First-principles data

[B3LYP-D4/C-PCM with no outer waters] aqueous [Cd(C6H4N3)(H2O)5]⁺ ion, octahedral, singlet, ligand bound by 1 ring N; ligand, in any protonation state: benzotriazole: highest harmonic wavenumber = 3830 cm-1
[rev-vdW-DF2//r²SCAN+rVV10] α-AlF3(01-12) with one added AlF3 unit, reaction Al(NMe2)3* → Al(NMe2)3(g) at the added Al atom (originally bonded to 5 F), 1.92 nm² cell (remark: not checked against measurements): desorption energy of the etch product = 3.52 eV
[HISS] normal O site near the interface of an amorphous SiO2 film on amorphous InGaZnO4 (model 2), 4.4 Å into the amorphous InGaZnO4 from interface 2, total charge +1, reaction: O-H → H on another O, sought towards the channel's middle (remark: one path at one site in one model; not checked against measurements): forward barrier = 0.95 eV, reverse barrier = 0.06 eV, reaction energy (final less initial state) = 0.89 eV
[HSE06 ΔSCF] monoclinic HfO2(001) film on an amorphous SiO2 substrate, O atom (bonded to 1 Si at 1.61 Å and 2 Hf at 2.26 to 2.29 Å; 4.7 Å from the defect's centre; 0.2 Å into the monoclinic HfO2 from the interface) at an O vacancy with 2 La in place of 2 Hf beside it (charge 0; 0.9 Å into the monoclinic HfO2 from the interface) in a stack (remark: atoms' shifts narrowly missed their lab check; one small model of the interface; includes a wider rearrangement of the stack): core-level O 1s binding-energy shift (relative to the same atom without the defect) = 0.13 eV
[CCSD(T)//ωB97X-D3(BJ)] the gas-phase dissociation Ge(SH) → Ge + SH (remark: not checked against measurements; an atom's spin-orbit lowering may be too small): bond dissociation energy at 0 K = 3.27 eV
[r²SCAN+rVV10//rev-vdW-DF2] F-transfer step from adsorbed Al(CH3)3F to the Ru(0001) surface, Al(CH3)3F* → Al(CH3)3* + F* (remark: the same calculation in rev-vdW-DF2 missed its lab check; a bond is so stretched that an adsorbate may be little more than its pieces; a pose with a barely broken bond is lower; only an estimate, as no saddle converged; the top lies below the separated reactants or products): activation barrier from the adsorbed reactant = 1.26 eV
[DFT-PBEsol] Mn segregant at the coincidence interface between Mo(110) and β-Si3N4(0001), solute coverage 1 atom per 1.05 nm², 15:2 coincidence cell, 19.5° rotation, Si3N4 strained 3.6% and 1.5% (remark: the same calculation in r2SCAN missed its lab check; an idealized interface, with no sites tried inside the Si3N4; the fracture surfaces are metastable): Rice-Wang change in the work of separation per solute atom (negative if embrittling) (solute on the Mo fracture surface) = 0.34 eV
[DFT-r2SCAN] low-density amorphous InGaZnO4 (4.75 g/cm³), In atom (neighbours O at 2.09, 2.18, 2.19, 2.34, 2.34 and 2.40 Å; nearest metal Ga at 2.99 Å; 5.04 Å from the defect) at an O vacancy (charge +1; the missing O was bonded to 2 In and 1 Zn; nearest metals In at 2.1 Å, Zn at 2.5 Å, In at 2.5 Å, Ga at 3.1 Å and Ga at 3.6 Å) (remark: not checked against measurements; a learned potential made the glass; this method's Ga and In couplings were 30 to 70% too small in two measured radicals; the isotropic part lacks core polarization; this form is never the stable one in HSE06): isotropic ¹¹⁵In hyperfine coupling = 259 MHz, principal ¹¹⁵In hyperfine value (smallest in size) = 251 MHz, principal ¹¹⁵In hyperfine value (middle in size) = 252 MHz, principal ¹¹⁵In hyperfine value (largest in size) = 273 MHz
[r²SCAN-D4//ωB97X-D3(BJ)] gas-phase dissociative ionization e⁻ + HfCl2(OEt) → HfCl2⁺ + OEt + 2 e⁻ (remark: not checked against measurements; a structure keeps a stray imaginary mode): thermochemical threshold energy at 0 K = 12.65 eV
[transition-state theory on r²SCAN+rVV10] hydroxylated (001) surface of monoclinic HfO2, bearing 7.6 bridging OH groups per square nanometre, reaction O-Hf(C5H5)(NMe2)2* + H2O → O-Hf(C5H5)(NMe2)(OH)* + HNMe2 (co-reactant's ligand exchange; following O-H* + HfCp(NMe2)3 → O-Hf(C5H5)(NMe2)2* + HNMe2; the grafted Hf is bonded to two O and one OH of the surface), 1.06 nm² surface cell (remark: this method missed its lab check on barriers; a higher saddle may lie on the way; the barrier may be largely the molecule's release from another site): log10 of the rate constant of crossing the barrier in s⁻¹ (from the adsorbed state, 400 °C) = 6.2
[RPBE//rev-vdW-DF2] elementary step cyclo[C(CH2CH3)(SiH3)CHCHCHCH]* ⟶ cyclo[C(CH2CH3)(SiH2)CHCHCHCH]* + H* on the Ru/Si-terminated (110) facet of RuSi in the CsCl structure (remark: not checked against measurements): reaction energy (each species adsorbed separately) = -0.03 eV
[r²SCAN+rVV10] a free-standing (101) film of 6 cation layers cut from rutile (P42/mnm) TiO2, 2×1 cell, with 2 × (O replaced by NH) on each face per 50 Å² cell (remark: not checked against measurements): mean bond length of NH bound to 2 cations (at the surface) = 1.91 Å, mean Bader charge of NH bound to 2 cations (at the surface) = -0.92 e, mean bond length of O bound to 2 cations (at the surface) = 1.83 Å, mean Bader charge of O bound to 2 cations (at the surface) = -1.07 e, mean bond length of O bound to 3 cations (at the surface) = 1.96 Å, mean Bader charge of O bound to 3 cations (at the surface) = -1.19 e